Calculated properties

At the DFT (r2SCAN) level, Ga at the Fe position (GaFe) in FeIrO4 (space group I41md, no. 109) (1 in 4) (remark: doubtful: the cells may be in different spin or electronic states, so their differences needn't come from the stated change) shows a relative variation of the volume per atom of 3.225 %.
At the DFT (r2SCAN) level, H at the N position (HN) in pyrite-type PdN2 (space group Pa-3, no. 205) (1 in 32) (remark: doubtful: the k-mesh, or the interpolation on it, may be too coarse) shows a relative variation of the volume per atom of -1.119 %.
According to DFT (r2SCAN), Au at the Zn position (AuZn) (site 2 of 5) in Ca2Zn7Ga (space group P-4m2, no. 115) (7.14% Au) has a relative variation of the volume per atom of 0.665 %.
According to DFT (r2SCAN), As at the Se position (AsSe) (next to 4 La and 1 Se) in LaSe2 (space group C2/m, no. 12) (1 in 16) has a relative variation of the volume per atom of 0.429 %.
At the hybrid DFT (HSE06) level, Pb at the Sn position (PbSn) in ZnSnPAs (space group I212121, no. 24) (25% Pb) (remark: doubtful) shows a relative variation of the volume per atom of 1.252 %.
According to DFT (r2SCAN), Cd substituting for Al in tau-MnAl (space group P4/mmm) (1 in 16) (remark: doubtful: the k-mesh, or the interpolation on it, may be too coarse) has a relative variation of the volume per atom of 3.444 %.
According to r2SCAN+D3(BJ), Ti substituting for Ta (site 1 of 2) in 4Hc-TaSe2 (space group P63mc) (1 in 16) (remark: doubtful: the cells may differ in a second way, such as a distortion that only some of them made, so their differences needn't come from the stated change) has a relative variation of the volume per atom of 0.243 %.
According to r2SCAN+rVV10, Be substituting for Pt in 1T-PtS2 (space group P-3m1) (1 in 9) (remark: doubtful: the k-mesh, or the interpolation on it, may be too coarse) has a relative variation of the volume per atom of -5.717 %.
At the DFT (r2SCAN) level, Pb substituting for In in Zr3Pd2In (space group P4/mmm) (1 in 4) (remark: doubtful: the k-mesh, or the interpolation on it, may be too coarse) shows a relative variation of the volume per atom of 1.909 %.
At the hybrid DFT (HSE06) level, Cl substituting for O (site 4 of 4) in Cs2V5O13 (space group I4mm) (1 in 26) shows a relative variation of the volume per atom of 8.153 %.
According to r2SCAN+rVV10, N at the Se position (NSe) (site 1 of 4) in W2CrSe4Te2 (space group P3m1, no. 156) (1 in 16) (remark: doubtful) has a relative variation of the volume per atom of 1.478 %.